{"formula": "TiNbAl6", "sg": "C2/m", "case": "(010)-oriented surface, 3.8 Å thick layer", "xc": "DFT-PBEsol", "calculated band gap [eV]": 0.00}
{"formula": "Sc3AgIn2", "sg": "P4/mmm", "xc": "HISS", "calculated band gap [eV]": 0.00}